Simulation summary

MACE-MPA-0+D3(BJ) (machine-learned potential) gives Cd2Zn3S4Se in Imm2 a lowest optical phonon frequency at Γ (imaginary shown as negative) of 35.16 cm⁻¹.
GGA-PBEsol predicts that Ag5SnSe6 in C2/m has a lowest optical phonon frequency at Γ (imaginary shown as negative) of 55.49 cm⁻¹.
EAM (force field) gives intermetallic Au4Al3 in I4/mmm (remark: doubtful: it relaxed to a cell whose proportions differ from the given one's by over 8%) a lowest optical phonon frequency at Γ (imaginary shown as negative) of 40.53 cm⁻¹.
MACE-MPA-0 (machine-learned potential) gives intermetallic Hf2RuRh in P4/mmm a lowest optical phonon frequency at Γ (imaginary shown as negative) of 74.81 cm⁻¹.
DFT-LDA gives BaCu2In in P63/mmc a lowest optical phonon frequency at Γ (imaginary shown as negative) of 37.68 cm⁻¹.
GGA-PBEsol predicts that the titanium ruthenium cobalt germanide TiRuCoGe in F-43m has a lowest optical phonon frequency at Γ (imaginary shown as negative) of 199.3 cm⁻¹.
GGA-PBEsol gives K2N2Cl in C2/m a lowest optical phonon frequency at Γ (imaginary shown as negative) of 101.2 cm⁻¹.
PET-OMat-S (machine-learned potential) gives intermetallic Ti5TaIn4 in P4/mmm a lowest optical phonon frequency at Γ (imaginary shown as negative) of 44.29 cm⁻¹.
GGA-PBEsol gives intermetallic TaMo5 in P-3m1 a lowest optical phonon frequency at Γ (imaginary shown as negative) of 169.8 cm⁻¹.
GGA-PBEsol gives the strontium tin telluride SrSn5Te6 in C2/m a lowest optical phonon frequency at Γ (imaginary shown as negative) of 35.76 cm⁻¹.
GGA-PBEsol gives Tl2CdGeS4 in I-42m a lowest optical phonon frequency at Γ (imaginary shown as negative) of 24.05 cm⁻¹.
PET-OMAD-S (machine-learned potential) gives Y5GeTe4 in I4/m a lowest optical phonon frequency at Γ (imaginary shown as negative) of 40.81 cm⁻¹.
GGA-PBEsol predicts that the strontium magnesium palladium silicide SrMgPdSi2 in I-4m2 has a lowest optical phonon frequency at Γ (imaginary shown as negative) of 113.0 cm⁻¹.
PET-MAD-S 1.6 (machine-learned potential) gives intermetallic BaPd2Au4 in I4/mmm a lowest optical phonon frequency at Γ (imaginary shown as negative) of 43.36 cm⁻¹.
PET-OMAD-S (machine-learned potential) predicts that Sc6SiS5 in C2/m has a lowest optical phonon frequency at Γ (imaginary shown as negative) of 143.4 cm⁻¹.
GGA-PBEsol gives intermetallic Ca4Pt2Pd in R-3m a lowest optical phonon frequency at Γ (imaginary shown as negative) of 60.55 cm⁻¹.
SevenNet-l3i5 (machine-learned potential) predicts that the iron silicide Fe13Si2 in C2/m has a lowest optical phonon frequency at Γ (imaginary shown as negative) of 98.18 cm⁻¹.
GGA-PBEsol gives the hafnium zirconium nitride Hf2Zr3N5 in I4/mmm a lowest optical phonon frequency at Γ (imaginary shown as negative) of 103.5 cm⁻¹.
PET-OMat-S (machine-learned potential) gives CaZnPtGe2 in I-4m2 a lowest optical phonon frequency at Γ (imaginary shown as negative) of 35.23 cm⁻¹.
MACE-MPA-0 (machine-learned potential) gives the yttrium cobalt antimonide YCoSb2 in P4/nmm a lowest optical phonon frequency at Γ (imaginary shown as negative) of 54.43 cm⁻¹.
PET-OMat-S (machine-learned potential) predicts that Ta3TiC2Sn2 in P3m1 has a lowest optical phonon frequency at Γ (imaginary shown as negative) of 54.64 cm⁻¹.
PET-MAD-S 1.6 (machine-learned potential) gives intermetallic Ca8Mg2In in Imm2 a lowest optical phonon frequency at Γ (imaginary shown as negative) of -29.91 cm⁻¹.
r²SCAN predicts that MnFeAl in P4/nmm (remark: doubtful) has a lowest optical phonon frequency at Γ (imaginary shown as negative) of 143.1 cm⁻¹.
GGA-PBEsol gives intermetallic MoCo3Ni4 in I4/mmm a lowest optical phonon frequency at Γ (imaginary shown as negative) of 149.7 cm⁻¹.